Simulation summary

RPBE//rev-vdW-DF2 predicts that c-[C(CH(CH₂)(CH₃))CHCC(CH₃)(O)CHCH]* + O* → c-[C(CH(CH₂)₂)CHCC(CH₃)(O)CHCH]* + OH* on Ru(101̄5) has a ΔE‡ from the separately adsorbed reactants of 2.26 eV. RPBE//rev-vdW-DF2 gives the elementary step Ti(NH₂)F₂* + H* → Ti(NH₂)F* + HF* on N/Ti-terminated TiN(100) (remark: freeing the products takes more than this barrier; a reactant or product has no intact minimum) a ΔE‡ from the separately adsorbed reactants of 1.62 eV. optB88-vdW//rev-vdW-DF2 gives the reaction between surface-bound NH₃ and one oxygen adatom to give NH₂ and OH, both adsorbed, on the N-terminated (101̄1) face of epsilon-phase TaN (remark: the same calculation in rev-vdW-DF2 missed its lab check) a ΔE‡ from the separately adsorbed reactants of 0.90 eV. r2SCAN+rVV10//rev-vdW-DF2 gives the reaction MoH2Cp2* + O* → MoH2(cyclo[CCHCHCHCH])(Cp)* + OH* on Mo(110) precovered with 11.4 O per nm² (1.75 nm² surface supercell) (remark: the same calculation in rev-vdW-DF2 missed its lab check on clean surfaces' barriers; the layer rearranges into a lower form than its reference; the layer has a lower arrangement that the search missed; the layer rearranges into a higher form than its reference, and a lower one may exist) a ΔE‡ from the separately adsorbed reactants of 1.51 eV.